Simulation summary

When BaPbSn2O6 (P4/mmm) (at 10 GPa) is calculated with TPSS, the mean electron effective mass is 0.27 electron masses.
When rhombohedral Sc₄Al₃N₇ (#166) (-2% isotropic strain within the (0001) plane) is calculated with r2SCAN meta-GGA, the mean electron effective mass is 0.36 electron masses.
When NaBiHf2O6 (P4mm) is calculated with GGA-PBE, the mean electron effective mass is 0.97 electron masses.
When TiSi2O6 (C222) is calculated with GGA-PBE (remark: doubtful), the mean electron effective mass is 3.41 electron masses.
When tetragonal CsPbI₃ (cesium lead iodide) (#140) (uniaxial [100] strain of +2.4%) is calculated with GGA-PBEsol, the mean electron effective mass is 0.17 electron masses.
When orthorhombic BaSrZr₂O₆ (#25) is calculated with r2SCAN meta-GGA, the mean electron effective mass is 0.59 electron masses.
We ran GGA-PBEsol on HfGe2Si3N8 (Pm) and found that its mean electron effective mass is 0.41 electron masses.
When a two-dimensional structure of GaTe (gallium telluride) (in-plane strain: +2.4%, biaxial) is calculated with revTPSS (remark: doubtful), the mean electron effective mass is 0.28 electron masses.
When Al4PSb3 (Pmm2) (+2% biaxial strain in the (001) plane) is calculated with PBE+D3, the mean electron effective mass is 0.18 electron masses.
We ran GGA-PBEsol on monoclinic GaAl₅N₃P₃ (#8) (+1% biaxial (001) strain at constant perpendicular cell length) and found that its mean electron effective mass is 0.24 electron masses.
When CaBaZr2O6 (Amm2) is calculated with GGA-PBE, the mean electron effective mass is 0.70 electron masses.
When W4Se5Te3 (Cm) (+0.8% biaxial strain in the (100) plane) is calculated with rev-vdW-DF2 (remark: doubtful), the mean electron effective mass is 0.47 electron masses.
When monoclinic hafnium oxide (-0.75% isotropic strain within the (001) plane) is calculated with GGA-PBEsol, the mean electron effective mass is 1.22 electron masses.
We ran GLLB-SC on tetragonal Mg₂ZnO₃ (#139) (+0.8% isotropic strain within the (001) plane) and found that its mean electron effective mass is 0.35 electron masses.
When Cs2Y2S3O (Pm) is calculated with GGA-PBE, the mean electron effective mass is 0.53 electron masses.
We ran PBE+D3(BJ) on monoclinic ZrCl₄ (zirconium tetrachloride) (#13) (uniaxial [010] strain of -1.5%) (remark: doubtful) and found that its mean electron effective mass is 3.15 electron masses.
When monoclinic La₄CuAlO₈ (#12) (+2.4% isotropic strain within the (010) plane) is calculated with GGA-PBEsol (remark: doubtful), the mean electron effective mass is 1.59 electron masses.
We ran rev-vdW-DF2 on Sn5Ge3O8 (Cm) and found that its mean electron effective mass is 0.38 electron masses.
When orthorhombic Sr₂HfTiO₆ (#38) (sheared by +4.5% between the [001] and [100] axes) is calculated with GGA-PBEsol, the mean electron effective mass is 2.18 electron masses.
We ran PBE+D3 on In3GaTe4 (P3m1) (-3% biaxial strain in the (0001) plane) (remark: doubtful) and found that its mean electron effective mass is 0.09 electron masses.
We ran GGA-PBEsol on tetragonal Ba₃Bi₂O₆ (#139) and found that its mean electron effective mass is 0.60 electron masses.
We ran GGA-PBE on cubic strontium stannate and found that its mean electron effective mass is 0.18 electron masses.
We ran vdW-DF-cx on cubic CaMgGe (#216) and found that its mean electron effective mass is 0.34 electron masses.
When trigonal ScInBN₃ (#156) is calculated with DFT-LDA, the mean electron effective mass is 0.38 electron masses.